First-principles data

formula	case	method	remark	result
a-InZnO (In:Zn = 2:1)	O atom (bonded to 2 In and 2 Zn; 2.77 Å from the defect) at interstitial H (charge -1; as H on metal; nearest metals Zn at 1.6 Å, Zn at 1.7 Å, In at 2.9 Å, In at 3.3 Å and Zn at 3.6 Å)	LAK on r2SCAN geometries	such values missed their lab check; a learned potential made the glass; usually not the lowest form at this charge; includes a lasting rearrangement of the glass	C_Q(¹⁷O) -1.74 MHz
chlorinated rutile TiO2(110), with 2.6 terminal Cl and 2.6 bridging Cl per nm²	surface Ti atom (bonded to 4 O and Cl, and to F of the adsorbate; 2.6 Å below the adsorbate-free surface's top heavy atom) beside reacted F2 (split into 2 × F (on Ti)), coverage 0.87 per nm²	r2SCAN ΔSCF on r2SCAN+rVV10 geometries	its lab check passed, but had no case like this; its calibration, in a metal, may not carry over; other products may be lower; less sure, as electrons probably drifted into a level that the hole pulls down; less sure for a transition metal in a compound	Ti 2p3/2 binding energy (referenced to the vacuum level of the adsorbate-free surface, calibrated to one measured line) 464.35 eV